Simulation summary

With HSE12s, we obtain for ordered In0.75Al0.25As0.25Sb0.75 (Amm2) a conduction-band effective mass of 0.04 m_0.
With rev-vdW-DF2, we obtain for S2 Sn1 Sr1 (Pmc2_1) a conduction-band effective mass of 0.12 m_0.
Calculations on Ag1 La1 Mg1 P2 (P3m1) with mBJ yield a conduction-band effective mass of 0.76 m_0.
Calculations on ordered Hf0.5Zr0.25Ti0.25SSe (P1) with SCAN+rVV10 (remark: doubtful) yield a conduction-band effective mass of 0.61 m_0.
Calculations on Cs2AcLaSe4 (P2/m) with DFT-PBEsol (remark: doubtful) yield a conduction-band effective mass of 0.53 m_0.
Calculations on Ba1 Fe1 O1 S1 (P2_1/m) with r²SCAN+rVV10 (remark: doubtful) yield a conduction-band effective mass of 8.20 m_0.
With rVV10, we obtain for Br5 I1 Na2 Pt1 (P1) (remark: doubtful) a conduction-band effective mass of 1.59 m_0.
Calculations on Be6 Cd1 S7 (R3m) with DFT-PBEsol yield a conduction-band effective mass of 0.40 m_0.
With DFT-PBEsol, we obtain for GaNbO4 (I-4m2) (remark: doubtful) a conduction-band effective mass of 0.53 m_0.
With r²SCAN+rVV10, we obtain for Co1 Cs2 Ni1 Pd1 S4 (C2/m) a conduction-band effective mass of 1.03 m_0.
Calculations on ordered AlAs0.25Sb0.75 (P3m1) with DFT (LDA) (remark: doubtful: the gap is so narrow that the bands may be inverted) yield a conduction-band effective mass of 0.11 m_0.
Calculations on As2 B3 N1 (Cmc2_1) with GFN1-xTB (tight binding) yield a conduction-band effective mass of 0.34 m_0.
With DFT-r2SCAN, we obtain for Bi1 K2 Na1 (F-43m) a conduction-band effective mass of 0.08 m_0.
Calculations on NaLiSO4 (sodium lithium sulfate) (I-4) with DFT-r2SCAN yield a conduction-band effective mass of 0.60 m_0.
With DFT-PBEsol, we obtain for Ga3 Li3 Pd1 Pt2 Zr3 (Imm2) (remark: doubtful) a conduction-band effective mass of 1.67 m_0.
Calculations on As4 Se5 (P2_1/m) with HSE06+D3(BJ) yield a conduction-band effective mass of 0.43 m_0.